Relaxed structures from a DFT study of Y on Al's site next to interstitial O in Al2O3 (R-3c)

They can include metastable forms and reference structures, such as a clean host or a free molecule. Learned potentials proposed many of the starting structures, and made any amorphous part.

A periodic cell (Al75O115Y, charge +1, net moment 1 μB), relaxed in DD-r2SCAN (32.2% exact exchange):
191
Lattice="4.7188 10.8976 -4.2966 7.0782 -9.5354 -4.2966 -11.797 -1.3622 -4.2966" pbc="T T T"
O -0.72 -1.451 -11.819
O 1.641 0.132 -11.822
O -0.929 1.37 -11.819
Al 0.004 0.045 -10.982
Al -0.002 -2.612 -10.536
Al -2.362 1.359 -10.509
Al 2.356 1.365 -10.497
O -1.949 -5.32 -9.716
O 1.086 -3.764 -9.691
O -1.622 -2.849 -9.653
O -3.986 -1.246 -9.678
O 0.74 -1.184 -9.68
O 5.46 -1.229 -9.668
O -1.442 0.003 -9.672
O 3.282 0.021 -9.669
O -3.989 1.244 -9.689
O 0.715 1.285 -9.663
O 5.44 1.271 -9.676
O -1.661 2.833 -9.657
O 3.037 2.863 -9.666
O -3.891 -4.026 -9.644
O 3.183 -2.787 -9.639
O -3.835 4.083 -9.643
O 0.803 4.133 -9.586
O -1.688 5.338 -9.65
Y 0.06 -5.436 -9.253
Al -4.719 2.692 -8.853
Al -4.754 -5.431 -8.824
Al -2.349 -1.364 -8.837
Al 7.084 -1.357 -8.83
Al 2.377 -1.342 -8.832
Al -0.042 2.717 -8.799
Al 4.713 2.736 -8.832
Al -2.377 6.816 -8.816
Al -4.759 -8.165 -8.363
Al -4.7 -0.033 -8.383
Al 0.011 0.002 -8.361
Al 4.723 0.014 -8.352
Al 9.437 0.006 -8.361
Al -4.707 8.198 -8.369
Al -2.43 -4.079 -8.326
Al 2.422 -4.028 -8.315
Al -2.373 4.09 -8.349
Al 2.363 4.084 -8.281
O -1.498 -6.71 -7.859
O -5.412 1.442 -7.589
O -5.623 6.851 -7.562
O -0.905 -9.55 -7.534
O -3.148 -8.288 -7.478
O -5.483 -6.699 -7.509
O -3.4 -5.401 -7.465
O 1.509 -5.407 -7.452
O -5.499 -4.175 -7.498
O -0.775 -4.238 -7.457
O 4.023 -4.19 -7.504
O -3.088 -2.606 -7.512
O 1.647 -2.59 -7.498
O 6.348 -2.602 -7.526
O -5.63 -1.385 -7.546
O -0.903 -1.373 -7.53
O 3.809 -1.342 -7.51
O 8.518 -1.35 -7.523
O -3.067 -0.123 -7.53
O 1.639 -0.097 -7.521
O 6.356 -0.097 -7.523
O -0.716 1.465 -7.517
O 3.988 1.49 -7.525
O 8.714 1.472 -7.529
O -3.267 2.712 -7.52
O 1.439 2.728 -7.502
O 6.159 2.732 -7.517
O -0.747 3.967 -7.499
O 4 3.984 -7.506
O 8.703 3.972 -7.512
O -3.079 5.563 -7.511
O 1.642 5.558 -7.504
O -0.912 6.799 -7.509
O -3.073 8.07 -7.523
O -0.321 -6.974 -7.4
O -5.487 3.988 -7.417
O -7.787 5.537 -7.441
Al -7.04 1.303 -6.761
Al -7.107 -6.822 -6.676
Al 2.392 -6.816 -6.673
Al -4.721 -2.718 -6.681
Al -0.003 -2.721 -6.681
Al 4.723 -2.707 -6.677
Al 9.367 -2.716 -6.692
Al -2.33 1.33 -6.685
Al 2.357 1.363 -6.68
Al 7.081 1.373 -6.697
Al -0.002 5.437 -6.678
Al -4.682 5.524 -6.683
Al 4.724 5.457 -6.676
Al -2.348 9.526 -6.672
Al -2.652 -6.788 -6.505
Al 2.374 -9.547 -6.207
Al -4.825 -5.389 -6.194
Al 4.72 -5.44 -6.197
Al -7.082 -1.434 -6.231
Al -2.34 -1.376 -6.213
Al 2.358 -1.354 -6.203
Al 7.046 -1.334 -6.207
Al -9.51 2.678 -6.238
Al -4.623 2.666 -6.246
Al -0.003 2.723 -6.193
Al 4.722 2.724 -6.206
Al -2.315 6.826 -6.195
Al 2.356 6.814 -6.2
Al 7.075 6.819 -6.195
Al 0.059 -5.38 -6.139
O 3.083 -8.067 -5.374
O 5.616 -6.82 -5.373
O -1.649 -5.585 -5.385
O 7.763 -5.571 -5.359
O -8.718 -3.969 -5.37
O -4.007 -3.98 -5.352
O 5.427 -3.968 -5.363
O -6.16 -2.755 -5.368
O -1.438 -2.73 -5.363
O 3.267 -2.72 -5.364
O -8.716 -1.473 -5.378
O -3.964 -1.508 -5.375
O 0.725 -1.468 -5.367
O 5.416 -1.462 -5.38
O -6.285 -0.058 -5.397
O -1.608 0.094 -5.381
O 3.077 0.122 -5.376
O -8.475 1.315 -5.404
O -3.746 1.316 -5.387
O 0.917 1.368 -5.365
O 5.633 1.356 -5.389
O -6.181 2.285 -5.434
O -1.635 2.608 -5.367
O 3.089 2.631 -5.355
O -4.027 4.194 -5.35
O 0.718 4.193 -5.38
O 5.437 4.203 -5.355
O -1.444 5.439 -5.365
O 3.278 5.454 -5.357
O 0.717 6.703 -5.374
O 5.439 6.702 -5.351
O 3.095 8.273 -5.354
O 0.927 9.533 -5.371
O 0.93 -6.792 -5.342
O 3.099 -5.559 -5.347
O 0.739 -3.946 -5.341
Al 4.715 0.004 -4.551
Al 4.708 -8.181 -4.537
Al -2.36 -4.088 -4.532
Al 2.375 -4.082 -4.514
Al -4.625 -0.06 -4.541
Al -9.447 -0.002 -4.544
Al 0.012 -0.005 -4.535
Al -2.362 4.078 -4.528
Al 2.341 4.102 -4.545
Al 4.739 8.192 -4.543
Al -6.916 1.095 -4.182
Al -4.716 -2.748 -4.05
Al 4.694 -2.717 -4.059
Al -2.339 1.355 -4.062
Al 2.356 1.36 -4.066
Al -0.023 5.454 -4.066
Al 4.72 5.46 -4.067
Al 2.359 -6.806 -4.05
Al 0.003 -2.717 -4.048
O 1.607 5.333 -3.266
O 1.635 -5.334 -3.208
O -0.911 -4.093 -3.223
O 3.792 -4.085 -3.209
O -3.073 -2.844 -3.215
O 1.631 -2.834 -3.207
O -5.42 -1.273 -3.213
O -0.715 -1.255 -3.216
O 3.977 -1.253 -3.226
O -3.234 -0.023 -3.231
O 1.446 0.006 -3.225
O -5.369 1.198 -3.233
O -0.718 1.248 -3.224
O 4.001 1.233 -3.247
O -3.071 2.829 -3.226
O 1.631 2.833 -3.221
O -0.916 4.084 -3.22
O 3.829 4.115 -3.155
Al -2.344 -1.373 -2.383
Al 2.344 -1.36 -2.388
Al -0.026 2.716 -2.387
Al -0.002 0.005 -1.914
O 0.912 -1.345 -1.083
O -1.632 -0.112 -1.073
O 0.719 1.479 -1.076

A periodic cell (Al75O115Y), relaxed in DD-r2SCAN (32.2% exact exchange):
191
Lattice="4.7188 10.8976 -4.2966 7.0782 -9.5354 -4.2966 -11.797 -1.3622 -4.2966" pbc="T T T"
O -0.741 -1.478 -11.806
O 1.641 0.105 -11.808
O -0.904 1.352 -11.804
Al 0.011 -0.008 -10.977
Al -0.007 -2.727 -10.508
Al -2.31 1.403 -10.491
Al 2.365 1.364 -10.503
O -1.619 -5.353 -9.679
O -3.782 -4.252 -9.73
O 0.902 -4.083 -9.67
O -1.656 -2.837 -9.667
O 3.08 -2.833 -9.666
O 0.719 -1.256 -9.677
O 5.432 -1.257 -9.674
O -1.408 0.021 -9.65
O 3.276 0 -9.658
O 5.441 1.245 -9.657
O 0.737 1.265 -9.665
O 3.091 2.829 -9.653
O -1.604 2.87 -9.667
O -3.788 4.127 -9.663
O 0.927 4.096 -9.666
O -1.625 5.359 -9.673
O -3.771 -0.919 -9.646
O -3.882 1.402 -9.633
O -4.662 -1.939 -9.376
Al 7.066 -1.382 -8.889
Al -4.737 -5.518 -8.834
Al -0.009 -5.451 -8.831
Al -2.23 -1.352 -8.754
Al 2.349 -1.361 -8.841
Al 0.018 2.743 -8.831
Al 4.732 2.73 -8.843
Al -4.702 2.799 -8.83
Al -2.355 6.828 -8.844
Al -4.711 -8.2 -8.352
Al -2.381 -4.102 -8.367
Al 2.327 -4.1 -8.377
Al 0.019 0.036 -8.36
Al 4.714 -0.008 -8.363
Al -2.344 4.107 -8.353
Al 2.368 4.092 -8.36
Al -4.718 8.173 -8.357
Al 9.423 -0.018 -8.347
Al -4.625 0.17 -8.269
O 3.955 -4.261 -7.551
O 6.295 -2.717 -7.64
O 1.625 -0.11 -7.553
O 6.174 2.768 -7.576
O -0.917 -9.536 -7.505
O -3.08 -8.292 -7.509
O -5.426 -6.721 -7.505
O -0.732 -6.702 -7.511
O -3.271 -5.46 -7.519
O 1.428 -5.45 -7.525
O -5.427 -4.2 -7.536
O -0.741 -4.2 -7.527
O -3.049 -2.592 -7.516
O 1.612 -2.624 -7.53
O 3.791 -1.375 -7.503
O 8.487 -1.406 -7.511
O -0.878 -1.345 -7.503
O -3.023 -0.071 -7.455
O 6.328 -0.127 -7.474
O -0.712 1.495 -7.517
O 4.023 1.453 -7.462
O 8.725 1.484 -7.531
O -5.437 1.551 -7.484
O 1.458 2.733 -7.519
O -3.258 2.766 -7.489
O -5.442 4.013 -7.526
O -0.708 3.988 -7.526
O 4.002 3.99 -7.519
O 8.735 3.986 -7.534
O -7.803 5.561 -7.521
O -3.079 5.572 -7.52
O 1.642 5.561 -7.529
O -5.641 6.819 -7.514
O -0.911 6.819 -7.524
O -3.084 8.065 -7.517
O -5.551 -1.201 -7.336
Al -7.069 -6.81 -6.677
Al -2.364 -6.815 -6.681
Al 2.337 -6.816 -6.689
Al 4.626 -2.85 -6.733
Al 9.457 -2.768 -6.69
Al -4.708 -2.69 -6.69
Al -0.024 -2.744 -6.675
Al -7.09 1.378 -6.656
Al -2.336 1.404 -6.653
Al 2.327 1.361 -6.678
Al 7.1 1.454 -6.742
Al -4.718 5.463 -6.692
Al 0.004 5.459 -6.706
Al 4.722 5.482 -6.684
Al -2.362 9.533 -6.688
Al 7.011 -1.701 -6.365
Al 2.358 -9.534 -6.207
Al -0.014 -5.455 -6.214
Al 4.708 -5.544 -6.208
Al -4.709 -5.435 -6.213
Al 2.286 -1.397 -6.228
Al -7.07 -1.337 -6.21
Al -2.356 -1.34 -6.159
Al -9.445 2.712 -6.205
Al -4.722 2.741 -6.195
Al -0.006 2.741 -6.209
Al 4.734 2.816 -6.228
Al -2.362 6.8 -6.22
Al 2.359 6.808 -6.214
Al 7.079 6.824 -6.207
O 5.434 -1.897 -5.49
O 3.084 -8.069 -5.372
O 5.641 -6.87 -5.375
O 0.904 -6.808 -5.389
O -1.637 -5.559 -5.369
O 3.059 -5.578 -5.383
O 7.802 -5.606 -5.369
O -8.724 -3.981 -5.353
O -3.989 -3.966 -5.38
O 0.697 -3.986 -5.374
O 3.208 -2.773 -5.393
O -6.152 -2.71 -5.361
O -1.456 -2.726 -5.367
O -8.71 -1.479 -5.363
O 0.682 -1.487 -5.37
O 2.844 0.104 -5.408
O -3.807 1.372 -5.355
O 0.865 1.407 -5.355
O 5.854 1.662 -5.406
O -6.358 2.628 -5.36
O -1.64 2.619 -5.368
O 3.111 2.602 -5.363
O -4.011 4.204 -5.374
O 0.74 4.194 -5.386
O 5.454 4.262 -5.378
O -1.452 5.418 -5.404
O 3.274 5.451 -5.377
O 0.723 6.689 -5.397
O 5.437 6.726 -5.377
O 3.068 8.275 -5.356
O 0.902 9.53 -5.355
O 5.409 -4.165 -5.343
O -3.967 -1.468 -5.322
O -6.374 0.14 -5.327
O -1.627 0.122 -5.341
O -8.533 1.379 -5.344
Y 4.852 -0.035 -4.803
Al 4.719 -8.193 -4.532
Al -2.365 -4.086 -4.538
Al 2.324 -4.104 -4.538
Al -9.431 -0.006 -4.533
Al -4.727 0.007 -4.528
Al 0.005 0.008 -4.525
Al -2.375 4.074 -4.546
Al 2.377 4.078 -4.534
Al 4.716 8.182 -4.535
Al 2.379 -6.789 -4.081
Al 4.708 -2.834 -4.062
Al -4.716 -2.715 -4.063
Al -0.009 -2.717 -4.055
Al 0.005 5.378 -4.108
Al 4.72 5.46 -4.063
Al -2.359 1.346 -4.043
Al -7.085 1.365 -4.047
Al 2.337 1.361 -4.035
O 1.63 -5.334 -3.231
O -0.919 -4.079 -3.223
O 3.785 -4.121 -3.218
O -3.084 -2.837 -3.212
O 1.629 -2.837 -3.222
O -5.443 -1.251 -3.209
O -0.729 -1.26 -3.211
O 4.019 -1.348 -3.169
O -3.277 -0.003 -3.204
O 1.436 -0.012 -3.211
O -5.449 1.25 -3.21
O -0.725 1.238 -3.207
O 3.942 1.293 -3.154
O -3.096 2.808 -3.22
O 1.632 2.834 -3.22
O -0.921 4.047 -3.242
O 3.81 4.094 -3.224
O 1.639 5.316 -3.249
Al -2.36 -1.366 -2.38
Al 2.377 -1.372 -2.383
Al 0.003 2.703 -2.382
Al 0 -0.014 -1.903
O 0.912 -1.365 -1.066
O -1.639 -0.131 -1.065
O 0.731 1.449 -1.066

A periodic cell (Al75O115Y, charge +2, net moment 2 μB), relaxed in r2SCAN:
191
Lattice="4.7594 10.9914 -4.332 7.1392 -9.6175 -4.332 -11.8986 -1.3739 -4.332" pbc="T T T"
O -0.725 -1.474 -11.92
O 1.644 0.061 -11.888
O -0.929 1.373 -11.917
Al -0.011 0.028 -11.056
Al 0.035 -2.636 -10.61
Al -2.379 1.382 -10.593
Al 2.389 1.343 -10.534
O -2.178 -5.125 -9.865
O 1.048 -3.889 -9.787
O -1.656 -2.808 -9.779
O -4.032 -1.258 -9.759
O -1.453 0.018 -9.753
O -4.025 1.258 -9.768
O 3.177 -2.838 -9.729
O 5.494 -1.264 -9.743
O 0.743 -1.213 -9.739
O 3.309 -0.014 -9.718
O 0.729 1.271 -9.738
O 5.491 1.259 -9.738
O 3.093 2.834 -9.715
O -1.657 2.855 -9.742
O -3.851 4.115 -9.734
O 0.918 4.106 -9.734
O -1.653 5.371 -9.748
O -4.05 -4.026 -9.556
O -1.743 -7.274 -9.348
Y -0.11 -5.524 -9.257
Al 2.392 -1.383 -8.89
Al 7.132 -1.359 -8.939
Al -2.368 -1.341 -8.916
Al -4.749 2.725 -8.918
Al -0.008 2.74 -8.896
Al 4.76 2.744 -8.901
Al -2.375 6.848 -8.903
Al -4.864 -5.55 -8.839
Al -4.782 -8.263 -8.426
Al 2.395 -4.098 -8.401
Al -4.744 -0.032 -8.446
Al 0.015 0.004 -8.412
Al 4.745 0.008 -8.408
Al 9.527 0.04 -8.447
Al -2.38 4.109 -8.419
Al 2.384 4.111 -8.401
Al -4.73 8.207 -8.429
Al -2.475 -4.059 -8.333
O -3.13 -8.408 -7.57
O -5.504 -6.78 -7.565
O -3.32 -5.531 -7.568
O 1.469 -5.481 -7.551
O -5.51 -4.236 -7.568
O 4.027 -4.234 -7.572
O -3.134 -2.599 -7.56
O 1.65 -2.625 -7.568
O 6.4 -2.617 -7.575
O -5.687 -1.389 -7.59
O -0.921 -1.375 -7.588
O 3.838 -1.366 -7.558
O 8.561 -1.325 -7.588
O -3.1 -0.113 -7.592
O 1.653 -0.106 -7.565
O 6.401 -0.086 -7.589
O -5.452 1.457 -7.634
O -0.72 1.482 -7.577
O 4.027 1.493 -7.565
O 8.789 1.493 -7.59
O -3.296 2.734 -7.58
O 1.459 2.747 -7.564
O 6.211 2.764 -7.585
O -0.732 4.002 -7.588
O 4.031 4.011 -7.57
O 8.788 4.013 -7.577
O -7.816 5.594 -7.557
O -3.104 5.593 -7.583
O 1.659 5.601 -7.584
O -5.669 6.882 -7.619
O -0.919 6.851 -7.587
O -3.092 8.113 -7.581
O -0.922 -9.687 -7.538
O -0.712 -6.966 -7.494
O -0.82 -4.223 -7.533
O -5.52 3.996 -7.512
Al 9.568 -2.594 -6.907
Al -7.053 1.324 -6.813
Al 7.141 1.403 -6.753
Al 0.003 5.485 -6.766
Al 4.762 5.5 -6.755
Al -7.154 -6.876 -6.727
Al -2.424 -6.924 -6.692
Al 2.384 -6.866 -6.734
Al 4.741 -2.75 -6.735
Al -4.771 -2.74 -6.713
Al -0.006 -2.734 -6.732
Al -2.356 1.352 -6.743
Al 2.376 1.373 -6.731
Al -4.732 5.528 -6.741
Al -2.359 9.574 -6.712
Al 0.013 -5.451 -6.259
Al 4.736 -5.494 -6.258
Al -2.367 -1.374 -6.252
Al 7.064 -1.3 -6.3
Al -4.686 2.695 -6.271
Al -0.008 2.744 -6.259
Al 4.759 2.747 -6.257
Al -2.361 6.866 -6.257
Al 2.374 6.877 -6.272
Al 7.142 6.867 -6.256
Al 2.392 -9.627 -6.242
Al -4.758 -5.511 -6.217
Al -7.137 -1.435 -6.244
Al 2.375 -1.362 -6.244
O 7.719 -5.57 -5.467
O 3.1 -8.13 -5.405
O 0.891 -6.874 -5.449
O 5.65 -6.884 -5.423
O -1.645 -5.632 -5.427
O 3.096 -5.612 -5.405
O -8.783 -4.022 -5.418
O -4.02 -4.028 -5.414
O 0.726 -3.996 -5.413
O 5.442 -4.01 -5.4
O -6.206 -2.789 -5.417
O -1.455 -2.742 -5.405
O 3.287 -2.74 -5.403
O -8.794 -1.512 -5.399
O -4.007 -1.52 -5.408
O 0.729 -1.478 -5.407
O 5.465 -1.478 -5.413
O -6.356 -0.04 -5.383
O -1.63 0.103 -5.421
O 3.103 0.128 -5.4
O -8.482 1.068 -5.39
O -3.798 1.331 -5.422
O 0.926 1.393 -5.396
O 5.678 1.372 -5.419
O -6.289 2.321 -5.438
O -1.654 2.633 -5.419
O 3.117 2.656 -5.386
O -4.059 4.219 -5.404
O 0.712 4.239 -5.441
O 5.483 4.228 -5.394
O -1.47 5.485 -5.424
O 3.309 5.503 -5.414
O 5.493 6.75 -5.413
O 0.707 6.777 -5.447
O 3.113 8.342 -5.393
O 0.937 9.62 -5.414
Al 2.354 4.143 -4.657
Al 4.744 -8.242 -4.576
Al -2.365 -4.132 -4.582
Al 2.37 -4.121 -4.57
Al -4.69 -0.058 -4.572
Al 0.008 0.001 -4.576
Al 4.75 0.01 -4.568
Al -2.397 4.108 -4.576
Al 4.788 8.256 -4.599
Al -9.603 -0.138 -4.481
Al 2.389 -6.866 -4.086
Al -4.749 -2.772 -4.075
Al -0.001 -2.742 -4.088
Al 4.718 -2.742 -4.088
Al -2.375 1.367 -4.096
Al 2.369 1.393 -4.081
Al -0.07 5.523 -4.145
Al 4.78 5.485 -4.117
Al -6.999 1.156 -4.037
O 1.599 5.501 -3.38
O 1.645 -5.39 -3.254
O -0.919 -4.124 -3.252
O -3.275 -0.017 -3.252
O -0.733 1.258 -3.252
O -3.114 2.852 -3.253
O -0.942 4.129 -3.269
O 3.829 -4.126 -3.239
O -3.096 -2.868 -3.247
O 1.646 -2.863 -3.244
O -5.465 -1.292 -3.224
O -0.72 -1.263 -3.241
O 4.019 -1.259 -3.241
O 1.46 0.02 -3.239
O -5.424 1.219 -3.22
O 4.027 1.268 -3.239
O 1.626 2.919 -3.234
O 3.827 4.184 -3.131
Al -2.369 -1.381 -2.418
Al 2.364 -1.377 -2.411
Al -0.068 2.737 -2.417
Al 2.084 4.336 -2.106
Al -0.004 -0.001 -1.933
O 0.925 -1.366 -1.096
O -1.648 -0.109 -1.085
O 0.725 1.493 -1.078

A periodic cell (Al75O115Y, charge +1, net moment 1 μB), relaxed in r2SCAN:
191
Lattice="4.7594 10.9914 -4.332 7.1392 -9.6175 -4.332 -11.8986 -1.3739 -4.332" pbc="T T T"
O -0.726 -1.464 -11.915
O 1.656 0.135 -11.919
O -0.934 1.382 -11.917
Al 0.005 0.043 -11.074
Al -0.003 -2.64 -10.62
Al -2.381 1.372 -10.592
Al 2.383 1.376 -10.579
O -1.968 -5.359 -9.805
O 1.089 -3.814 -9.773
O -4.021 -1.256 -9.757
O 0.746 -1.198 -9.759
O -1.453 0.004 -9.752
O -4.023 1.255 -9.768
O 5.488 1.28 -9.755
O -3.925 -4.06 -9.724
O -1.637 -2.872 -9.733
O 3.205 -2.813 -9.72
O 5.506 -1.242 -9.747
O 3.311 0.019 -9.748
O 0.724 1.296 -9.747
O -1.672 2.858 -9.738
O 3.068 2.886 -9.745
O -3.865 4.118 -9.724
O 0.818 4.166 -9.674
O -1.7 5.384 -9.73
Y 0.046 -5.491 -9.295
Al -4.795 -5.476 -8.9
Al -2.37 -1.375 -8.911
Al 2.396 -1.353 -8.907
Al 7.145 -1.369 -8.906
Al -4.761 2.717 -8.927
Al -0.039 2.742 -8.877
Al 4.756 2.758 -8.906
Al -2.397 6.874 -8.891
Al -4.805 -8.232 -8.437
Al -2.451 -4.112 -8.392
Al 2.443 -4.06 -8.39
Al -4.741 -0.032 -8.448
Al 0.01 0.001 -8.427
Al 4.764 0.013 -8.418
Al 9.52 0.006 -8.428
Al -2.392 4.124 -8.416
Al -4.748 8.266 -8.436
Al 2.385 4.119 -8.348
O -1.526 -6.758 -7.941
O -0.916 -9.631 -7.594
O -5.53 -6.756 -7.573
O -5.547 -4.21 -7.559
O 4.056 -4.226 -7.567
O -3.116 -2.627 -7.573
O 1.66 -2.614 -7.562
O 6.402 -2.624 -7.589
O -5.679 -1.395 -7.605
O -0.911 -1.384 -7.591
O 3.841 -1.355 -7.572
O 8.591 -1.36 -7.587
O -3.094 -0.123 -7.592
O 1.653 -0.099 -7.584
O 6.411 -0.098 -7.585
O -5.46 1.455 -7.65
O -0.722 1.478 -7.58
O 4.024 1.502 -7.587
O 8.791 1.485 -7.59
O -3.294 2.735 -7.582
O 1.452 2.751 -7.566
O 6.214 2.754 -7.577
O -0.751 4.001 -7.563
O 4.035 4.017 -7.567
O 8.78 4.005 -7.574
O -3.107 5.611 -7.573
O 1.655 5.605 -7.566
O -5.673 6.909 -7.623
O -0.921 6.858 -7.571
O -3.1 8.139 -7.584
O -3.178 -8.361 -7.54
O 1.532 -5.45 -7.501
O -3.432 -5.443 -7.529
O -0.783 -4.266 -7.512
O -5.529 4.02 -7.489
O -7.857 5.588 -7.511
O -0.297 -7.021 -7.446
Al 9.45 -2.736 -6.755
Al -7.103 1.316 -6.815
Al 7.143 1.384 -6.752
Al -7.167 -6.88 -6.734
Al 2.418 -6.879 -6.723
Al -4.763 -2.741 -6.737
Al -0.003 -2.745 -6.735
Al 4.764 -2.731 -6.734
Al -2.351 1.342 -6.742
Al 2.378 1.374 -6.738
Al -0.002 5.484 -6.735
Al 4.764 5.503 -6.733
Al -4.726 5.565 -6.743
Al -2.367 9.607 -6.729
Al -2.654 -6.84 -6.565
Al 2.395 -9.631 -6.256
Al -7.143 -1.443 -6.277
Al -2.362 -1.388 -6.261
Al 2.378 -1.367 -6.253
Al 7.106 -1.345 -6.256
Al -9.591 2.701 -6.289
Al -4.667 2.692 -6.295
Al 4.763 2.747 -6.254
Al 4.762 -5.486 -6.247
Al -4.862 -5.438 -6.243
Al 0.054 -5.436 -6.188
Al -0.003 2.746 -6.244
Al -2.338 6.883 -6.245
Al 2.376 6.872 -6.249
Al 7.136 6.877 -6.244
O -8.554 1.322 -5.456
O -6.24 2.313 -5.479
O 3.112 -8.139 -5.416
O 0.944 -6.852 -5.378
O 5.664 -6.879 -5.419
O -1.662 -5.631 -5.425
O 3.128 -5.608 -5.389
O 7.83 -5.619 -5.404
O -8.793 -4.004 -5.414
O -4.041 -4.014 -5.395
O 0.743 -3.984 -5.384
O 5.474 -4.002 -5.409
O -6.213 -2.777 -5.411
O -1.452 -2.751 -5.404
O 3.295 -2.744 -5.408
O -8.792 -1.488 -5.423
O -4.001 -1.519 -5.419
O 0.732 -1.482 -5.412
O 5.462 -1.474 -5.424
O -6.347 -0.051 -5.433
O -1.623 0.096 -5.426
O 3.103 0.122 -5.42
O -3.781 1.329 -5.431
O 0.925 1.379 -5.411
O 5.682 1.367 -5.432
O -1.648 2.63 -5.412
O 3.114 2.653 -5.4
O -4.059 4.23 -5.395
O 0.723 4.229 -5.426
O 5.484 4.238 -5.4
O -1.457 5.486 -5.41
O 3.305 5.501 -5.402
O 0.723 6.761 -5.419
O 5.486 6.759 -5.396
O 3.12 8.346 -5.399
O 0.935 9.615 -5.415
Al 4.749 -8.252 -4.576
Al -2.381 -4.122 -4.57
Al 2.394 -4.118 -4.553
Al -4.67 -0.058 -4.581
Al -9.527 -0.007 -4.587
Al 0.012 -0.006 -4.575
Al 4.755 0.004 -4.589
Al -2.382 4.111 -4.568
Al 2.361 4.138 -4.586
Al 4.779 8.261 -4.583
Al -6.983 1.121 -4.201
Al 2.38 -6.865 -4.076
Al -4.757 -2.771 -4.081
Al 0.003 -2.742 -4.079
Al 4.734 -2.74 -4.09
Al -2.36 1.366 -4.094
Al 2.376 1.372 -4.098
Al -0.024 5.501 -4.098
Al 4.761 5.506 -4.097
O 4.012 -1.263 -3.252
O -3.263 -0.024 -3.258
O 1.459 0.006 -3.252
O -5.412 1.209 -3.256
O 4.035 1.244 -3.273
O -0.725 1.258 -3.251
O -3.097 2.853 -3.252
O 1.62 5.379 -3.294
O 1.65 -5.38 -3.233
O -0.919 -4.128 -3.247
O 3.825 -4.12 -3.236
O -3.1 -2.869 -3.241
O 1.646 -2.858 -3.234
O -5.467 -1.284 -3.238
O -0.72 -1.266 -3.242
O 1.643 2.858 -3.25
O -0.925 4.119 -3.247
O 3.859 4.148 -3.185
Al -2.364 -1.385 -2.406
Al 2.364 -1.372 -2.41
Al -0.026 2.739 -2.412
Al -0.002 0.004 -1.928
O 0.92 -1.358 -1.092
O -1.646 -0.113 -1.082
O 0.725 1.492 -1.086
